First-principles data

UPdSn in P6_3/mmc, No. 194, V_{Sn}⁰ defect, 36-atom simulation cell, with respect to the elemental phases by DFT (LDA) (remark: doubtful: it includes the strain energy of another functional's geometry) -> formation enthalpy 2.53 eV
GaAl4PSb4 in Cm, No. 8, V_{Al}⁰ defect (next to 4 Sb), 30-atom simulation cell, with respect to the elemental phases by DFT (LDA) (remark: doubtful: it includes the strain energy of another functional's geometry) -> formation enthalpy 2.57 eV
Ga8TeSe5S2 in Pm, No. 6, V_{Ga}⁰ defect (site 5 of 8), 32-atom simulation cell, with respect to the elemental phases by DFT (LDA) (remark: doubtful: it includes the strain energy of another functional's geometry) -> formation enthalpy 2.49 eV
SnSi5Ge6 in P2, neutral Sn-on-Ge antisite (next to 4 Si), 24-atom cell, from the pure elements by DFT-HSE06 (remark: doubtful: it includes the strain energy of another functional's geometry) -> formation enthalpy 0.47 eV
Ga6Al2P7Sb in P1, No. 1, V_{P}⁰ defect (site 5 of 7), 32-atom simulation cell, with respect to the elemental phases by MACE-MPA-0+D3(BJ) (machine-learned potential) -> formation enthalpy 2.60 eV
HfZr2TiSi8 in Amm2, No. 38, Hf_{Zr}⁰ defect, 36-atom simulation cell, with respect to the elemental phases by DFT-r2SCAN -> formation enthalpy 0.30 eV
In5GaP2As4 in P3m1, No. 156, Ga_{In}⁰ defect (site 2 of 5), 36-atom simulation cell, with respect to the elemental phases by DFT-HSE06 (remark: doubtful: it includes the strain energy of another functional's geometry) -> formation enthalpy -0.25 eV
Ta2NbWRu2 in Cmmm, No. 65, V_{Ta}⁰ defect, 24-atom simulation cell, with respect to the elemental phases by r2SCAN+SOC -> formation enthalpy 2.68 eV